Simulation summary

Calculations on the second transition state in the aqueous cleavage of the Zr-O bond of Zr(OH)3-OZr(OH)3 (a cluster model of ZrO2) by acetic acid (3 further explicit waters, etchant at 1 mol/L, a path on which the metal first binds the new group; at this point: H transfer) with B3LYP-D4/C-PCM yield a zirconium–oxygen separation along the bond to the leaving group of 2.379 Å and a magnitude of the imaginary wavenumber of 746 cm-1.

With B3LYP-D4/C-PCM, we obtain for the second transition state in the aqueous cleavage of the Zr-O bond of Zr(OSiH3)2(OH)-OSiH3 (a cluster model of a silicate of Zr) by F⁻ (3 further explicit waters, etchant at 1 mol/L, a path on which the metal first binds the new group; at this point: 2 H transfers) a zirconium–oxygen separation along the bond to the leaving group of 2.260 Å and a magnitude of the imaginary wavenumber of 613 cm-1.